First-principles data

crystal & case & method & remark & most stable defect charge state with the Fermi energy at the amorphous HfO$_2$ valence-band edge [e] & thermodynamically stable charge state for E$_F$ at the a-HfO$_2$ CBM [e] \\
\hline
O_i near the a-HfO$_2$/a-Al$_2$O$_3$ interface & at a depth of 5.8 Å in amorphous HfO$_2$ from interface 1, bonded to 3 Hf + 1 O for q = +2 and to 4 Hf for q = -2 & TASK & one site in one model; shallow levels aren't counted; includes a wider rearrangement of the stack; the defect moves or rebonds away from this site; its depth differs with its charge & 2 & -2 \\
oxygen vacancy near the a-HfO$_2$/a-SiO$_2$ interface & in the amorphous HfO$_2$, 2.0 Å away from interface 1 & TASK & one site in one model; shallow levels aren't counted; the defect moves or rebonds away from this site; a lower structure may be missing & 2 & -2 \\